First-principles data

| compound | symmetry | case | method | remark | result |
|---|---|---|---|---|---|
| baddeleyite-type hafnium oxide | - | (S_O + C_O) complex, charge -1, spin 1/2, on the O site with 4 Hf at a mean 2.20 Å and the O site with 3 Hf at a mean 2.08 Å, about C1 symmetry, nucleus: Hf with 5 O at 2.04 to 2.35 Å, 1 C at 2.17 Å and 1 S at 2.54 Å, 2.17 Å from the atom with the most spin | r2SCAN on HSE06 geometries | this charge is never the stable one | N↑ − N↓ in the atom's Voronoi cell 0.020 electrons |
| an O vacancy near the interface of amorphous Al2O3 on ZnO(11-20) | - | 0.5 Å into the amorphous Al2O3 from interface 1 | r2SCAN meta-GGA | one site in one model; one charge is only metastable; a lower structure may be missing; the same calculation in HSE06 missed its lab check | +2/0 trap level above the ZnO valence band edge 2.49 eV |
| diffusion of subsurface O toward the Sc-terminated ScSi(010) surface | - | axes c < a < b, 1.7 O atoms/nm², from its most stable site 2.15 to 4.3 Å deep to that up to 2.15 Å deep | r2SCAN+rVV10 on rescaled rev-vdW-DF2 geometries | not checked against measurements; run without spin, though it may be magnetic | ZPE-uncorrected overall barrier 1.14 eV |
| 4H-silicon carbide | - | (Sc_Si + Cl_C) complex, 4H polytype, charge -1, spin 1/2, on the hexagonal site of C and the quasi-cubic site of Si, about C1 symmetry, nucleus: Cl with 2 Si at 2.14 to 2.38 Å and 1 Sc at 2.33 Å, part of the defect, 2.38 Å from the atom with the most spin | DD-PBE0 on HSE06 geometries | the isotropic part lacks core polarization | a_iso(³⁵Cl) 45.7 MHz; b(³⁵Cl) (with A∥ = a + 2b) 2.58 MHz |
| amorphous Ga-Zn-O with Ga:Zn = 1:5 | - | O atom (bonded to 1 Ga and 2 Zn; 1.68 Å from the defect) at interstitial H (charge +1; as a hydroxyl; nearest metals Zn at 2.3 Å, Zn at 2.3 Å, Zn at 2.4 Å, Zn at 2.6 Å and Zn at 2.9 Å) | HSE06 on r2SCAN geometries | such values missed their lab check; a learned potential made the glass | C_Q(¹⁷O) 3.99 MHz |
| cubic zinc sulfide | - | point defect Sc_Zn | DD-RSH-CAM | - | shortest Sc–S bond length, q = +1 2.41 angstrom; off-center displacement of Sc (charge state +1) 0.06 angstrom; shortest Sc–S bond length, q = 0 2.47 angstrom; off-center displacement of Sc (charge state 0) 0.03 angstrom |
| gaseous TiCl4(PH3) | - | name: tetrachloro(phosphine)titanium | ωB97M-V//ωB97X-D3(BJ) | - | Ti 3d weight in the excess-electron MO of the fragmented anion 72 %; Cl 3p weight in the excess-electron MO of the fragmented anion 19 %; fraction of the fragmented anion's excess-electron orbital lying outside the occupied free-atom shells 8 %; r_rms of the excess-electron orbital (fragmented anion) 1.3 angstrom |
| initially bare Si(111), with adatoms and rest atoms (2×2), after adsorbing 5.9 HF per nm² | - | reaction HF(g) → HF(surface, split or whole), 1.53 nm² cell | RPBE//r2SCAN+rVV10 | r2SCAN+rVV10 missed its lab check on metals; a rebuilt layer, which a real surface needn't reach | mean reaction energy between zero coverage and this coverage -2.27 eV; interval-averaged reaction energy (coverage from 3.9/nm² to the current coverage) -2.08 eV |
| amorphous In-Zn-O with In:Zn = 1:5 | - | O atom (bonded to 1 In and 3 Zn; 3.60 Å from the defect) at interstitial H (charge +1; as a hydroxyl; nearest metals Zn at 2.2 Å, Zn at 2.3 Å, Zn at 2.5 Å, Zn at 2.8 Å and Zn at 2.9 Å) | r2SCAN meta-GGA | such values missed their lab check; a learned potential made the glass | C_Q(¹⁷O) 1.59 MHz; quadrupolar asymmetry parameter ηQ 0.45 |
| WO2Cl2* dissociation into WO2Cl* and Cl* on the Si-terminated (112) surface of tetragonal WSi2 with 7.2 preadsorbed H atoms per nm² | - | cell cross-section 1.24 nm^2 | harmonic transition-state theory on optB88-vdW//rev-vdW-DF2 | the same calculation in rev-vdW-DF2 missed its lab check on clean surfaces' barriers; the saddle has no imaginary mode on a rigid slab; the layer rearranges into a higher form than its reference, and a lower one may exist; may be too fast, as any rise to the separated fragments isn't counted | base-10 logarithm of the reaction probability per incident gas molecule at 300 °C, if not blocked by the layer 0.0 |
| zinc-blende gallium arsenide | - | (Si_Ga + O_As) complex, charge -1, spin 1/2, about Cs symmetry, nucleus: Ga with 4 As at 2.46 to 2.48 Å, 4.48 Å from the atom with the most spin, mean of 2 alike | HSE06 hybrid DFT | this charge is never the stable one; the isotropic part lacks core polarization | Fermi contact term for ⁶⁹Ga 164 MHz; axial hyperfine coupling constant b of ⁶⁹Ga (with A∥ = a + 2b) 5.77 MHz |
| gas-phase ligand exchange Ir(cod)Cp + Al(CH3)3 → Ir(CH3)(cod) + Al(CH3)2Cp | - | cod: 1,5-cyclooctadiene | transition-state theory with Eckart tunneling on ωB97M-V//ωB97X-D3(BJ) | not checked against measurements; in ωB97M-V at 300 °C it's limited by the products' separation, so only an upper bound; part of the path wasn't followed, so the barrier may be higher | log10 of the ratio of reaction rate to collision rate at 100 °C in the high-pressure limit -24.3; log10 of the ratio of reaction rate to collision rate at 200 °C in the high-pressure limit -18.9; log10 of the ratio of reaction rate to collision rate at 300 °C in the high-pressure limit -15.4; log10 of the ratio of reaction rate to collision rate at 400 °C in the high-pressure limit -12.9 |
| silicon substituting for germanium in a free-standing black-phosphorus-like puckered GeSe monolayer | - | - | r2SCAN+rVV10+SOC | one charge is never the lowest in HSE06 (negative U); such values missed their lab check | ε(0/-) − Ev 1.87 eV; Ec − ε(0/-) -0.30 eV; vacuum-aligned ε(0/-1) -3.10 eV |
| amorphous Si2N2O with surface densities of 1.7 NH2, 3.4 OH and 3.4 NH per nm² | - | surface Si atom (bonded to O and N, and to 2 O of the adsorbate; 1.6 Å below the adsorbate-free surface's top heavy atom) beside reacted RuO4 (turned into H2NO4Ru (with NH2 from the slab, on Si)), θ = 0.85 nm⁻² | r2SCAN on r2SCAN+rVV10 geometries | one small patch, and a learned potential made the glass; the surface is metastable, as it has a lower form; other products may be lower | ground-state Bader charge of Si 3.17 e |
| silicon-doped tetragonal-phase Hf0.25Zr0.75O2 (P42/nmc), doping level 6.25% of cation sites | - | no applied stress, one SQS realization with cell contents Zr23Hf7Si2O64 | r2SCAN+rVV10 | - | cell volume per cation 33.30 Å^3 |
| reaction Si2H6* → 2 SiH3* on Si-terminated C54-TiSi2(111) precovered with 5.9 I per nm² | - | cell cross-section 1.36 nm^2 | optB88-vdW//rev-vdW-DF2 | the same calculation in rev-vdW-DF2 missed its lab check on clean surfaces' barriers; the surface itself rearranges; the layer has a lower arrangement that the search missed; the saddle has no imaginary mode on a rigid slab; the layer rearranges into a higher form than its reference, and a lower one may exist | Ea,rev (from separately adsorbed products) 1.61 eV |
| BN (boron nitride) | F-43m | (Va_B + Si_B) complex, Cs geometry, charge q = +1 | PBEsol at r2SCAN's lattice | the ground state's spin is unsure | mean separation of the defect's silicon atom from 4 neighbouring nitrogen atoms 1.690 angstrom |
| the transition state for diffusion of C into the N-terminated ε-TaN(10-11) surface | - | 1.2 C atoms/nm², between its most stable site on the surface and that up to 2.15 Å deep | rev-vdW-DF2 | rough, as the saddle is mainly a motion of other atoms | wavenumber ν̃ of the lower of two localised C modes across the path in a static lattice 492 cm^-1; higher frequency of the two C modes orthogonal to the reaction coordinate in a rigid host 909 cm^-1 |
| short-circuited Cr(110)/Hf0.5Zr0.5O2(001)/Cr(110) capacitor with a polar Pca2_1 film | - | 8 cation planes thick, ordered alloy, bcc Cr strained to fit the film, abrupt single-domain model, polarization counted from cubic fluorite, planes counted from the interface that the polarization points away from | r2SCAN+rVV10 | not checked against measurements; the electrode is strained by up to 5.4% | plane-resolved DOS at E = EF in cation plane no. 1 0.10 per eV per cation; plane-resolved DOS at E = EF in cation plane no. 2 0.0066 per eV per cation; plane-resolved DOS at E = EF in cation plane no. 3 0.00029 per eV per cation; plane-resolved DOS at E = EF in cation plane no. 4 2.6e-05 per eV per cation; plane-resolved DOS at E = EF in cation plane no. 5 4.8e-05 per eV per cation; plane-resolved DOS at E = EF in cation plane no. 6 0.00065 per eV per cation |
| interstitial H in amorphous In-Si oxide (In:Si = 14:1) | - | charge -1, as a hydroxyl whose O is bonded to In at 2.11 Å, In at 2.22 Å, In at 2.58 Å, with the next O 1.6 Å from H | r2SCAN meta-GGA | a learned potential made the glass; this method's wavenumbers just missed their lab check | calculated harmonic O-H stretch frequency 3085 cm^-1; O–H bond distance 0.996 angstrom; net Bader charge of H 0.62 e |
| polar orthorhombic (Pca21) Hf0.5Zr0.5O2 with La on 12.5% of the cation sites and W on 6.25% of the cation sites | - | stress-free, one quasi-random Hf13Zr13La4W2O64 cell, uniform polarization reversal through the tetragonal structure | r2SCAN+rVV10 | not checked against measurements | transition-state energy for polarization switching, relative to the initial polar state 11.2 meV per formula unit; E_reversed − E_initial (dopants fixed in place) -4.6 meV per formula unit; Ps = ΔP/2 along the c axis 40.1 μC/cm² |
| Ta–O bond cleavage in TaO(OH)2-OTaO(OH)2 (a cluster model of Ta2O5) by H3PO4 in aqueous solution | - | plus 4 explicit H2O, etchant conc. 1 M, route beginning with attachment of the incoming group to the metal | r2SCAN-D4/SMD//B3LYP-D4 | this method missed its lab check; includes the metal's uptake of water; the metal may hold too few waters; forms with a further bridge, which can be much lower, were left out | free energy of the pre-reaction complex with respect to the isolated reactants at 25 °C -112.6 kJ/mol; activation free energy from the separated reactants to the first transition state (Ta–O bond formation) at 25 °C -75.2 kJ/mol; G_rel of the 1st intermediate (intact bond, new metal-bound group other than H2O, T = 25 °C, referenced to separated reactants) -123.3 kJ/mol; ΔG of TS2 vs. separated reactants (Ta–O formation, 25 °C) -90.2 kJ/mol; G(INT2) − G(separated reactants) at 25 °C (bond intact, new non-aqua ligand on the metal) -111.3 kJ/mol; ΔG(separated reactants → H-transfer TS3) at 25 °C -87.0 kJ/mol |
| amorphous In-Zn-O with In:Zn = 2:1 | - | In atom (bonded to 6 O at 2.13 to 2.26 Å), pristine structure from quench run 3 | HSE06 on r2SCAN geometries | such values missed their lab check, which had only other elements; a learned potential made the glass; the sign means little, as η is near 1 | ¹¹⁵In nuclear quadrupole coupling constant (C_Q) -95 MHz |
| (0001) face of beta-Si3N4 carrying 6.0 NH2 and 6.0 NH groups per square nanometer | - | etch step (*N)2(*NH)Si(CF3) + HF(g) → (*N)2(*NH)SiF + CHF3(g) (HF replacing CF3), supercell cross-section 1.50 nm² | r2SCAN+rVV10 | - | length of the new silicon–fluorine bond in the reaction product 1.61 angstrom |
| amorphous 1:2:1 indium-gallium-zinc oxide | - | O atom (bonded to 1 In, 1 Ga and 1 Zn; 3.75 Å from the defect) at interstitial H (charge -1; as H on metal; nearest metals Zn at 1.6 Å, Ga at 1.9 Å, Ga at 3.0 Å, Ga at 3.1 Å and Ga at 3.2 Å) | LAK on r2SCAN geometries | such values missed their lab check; a learned potential made the glass; usually not the lowest form at this charge | C_Q(¹⁷O) 5.77 MHz |
| hexagonal lanthanum oxide | - | (H_i + Hf_La) complex, charge 0, at a 4-fold site of O, Cs symmetry, local vibrational mode: the 2nd highest of 5 | r2SCAN meta-GGA | - | harmonic frequency shift on replacing the defect's hydrogen with deuterium -241.8 cm^-1; harmonic isotopic frequency ratio ω_H/ωD (D substituted for the H atom of the defect) 1.354 |
| product complex (PC) for Hf(CH3O)4 + HCOOH → Hf(CH3O)3(HCOO) + CH3OH (protolysis, gas phase) | - | singlet state | ωB97M-V//ωB97X-D3(BJ) | not checked against measurements | relative enthalpy ΔH at 298 K (isolated reactants taken as zero) -107.8 kJ/mol |
| amorphous 2:1:2 indium-gallium-zinc oxide | - | O atom (bonded to 3 In and 1 Zn; 2.78 Å from the defect) at an O vacancy holding one H (charge +1; as H on metal; the missing O was bonded to 2 Ga and 1 Zn; nearest metals Ga at 1.7 Å, Zn at 2.1 Å, Ga at 2.8 Å, Zn at 2.9 Å and In at 3.4 Å) | LAK on r2SCAN geometries | such values missed their lab check; a learned potential made the glass; includes a lasting rearrangement of the glass; the sign means little, as η is near 1 | C_Q(¹⁷O) -1.78 MHz |
| polar orthorhombic (Pca21) Hf0.5Zr0.5O2 with Ba on 3.12% of the cation sites and W on 3.12% of the cation sites | - | unstressed, one Hf15Zr15BaWO64 SQS, uniform polarization inversion, polar → tetragonal → reversed polar | r2SCAN+rVV10 | this method missed its lab check; the tetragonal structure is no minimum here, so the path may pass by others; real films switch at far lower fields | forward-switching intrinsic Ec, from the steepest gradient of the energy–polarization path 9.4 MV/cm; homogeneous-switching coercive field from the path's steepest slope, backward 10.1 MV/cm |
| bare Ge(100), with buckled dimers (p(2×2)) | - | Hf atom (bonded to 3 N and 5 C, and to Ge of the surface) of intact adsorbed HfCp(NMe2)3, coverage 0.78 per nm² | HSE06 ΔSCF on r2SCAN+rVV10 geometries | its lab check passed, but had no case like this; partly dissociated, with a bond stretched by over 18%; its calibration, in a metal, may not carry over; less sure, as electrons probably drifted into a level that the hole pulls down; less sure for a transition metal in a compound | BE(Hf 4f7/2) relative to E_vac of the surface prior to adsorption (single-line experimental calibration) 21.23 eV |
| Ta impurity in the coherent twin boundary (Σ3 [1-10](111) symmetric tilt) of FCC Rh | - | 1.33 solute atoms/nm² | r2SCAN meta-GGA | this method missed its lab check | solute segregation energy from its most stable site in bulk Rh to the most favourable segregation site (negative for exothermic segregation) -0.08 eV |
| amorphous Ga-Zn-O with Ga:Zn = 1:1 | - | Ga atom (bonded to 4 O; 1.99 Å from the defect) at an O vacancy (charge +2; the missing O was bonded to 2 Ga and 1 Zn; nearest metals Ga at 2.0 Å, Ga at 2.1 Å, Zn at 2.1 Å, Ga at 2.2 Å and Ga at 3.2 Å) | r2SCAN meta-GGA | not checked against measurements; a learned potential made the glass; includes a lasting rearrangement of the glass; without the cell's charged background, about 0.2 eV higher per unit of positive charge; with the core hole its sign may differ | initial-state Ga 1s core-level binding energy shift relative to the Ga average in the defect-free film 0.11 eV; initial-state chemical shift of the Ga 1s XPS binding energy from the same atom's defect-free value 0.21 eV |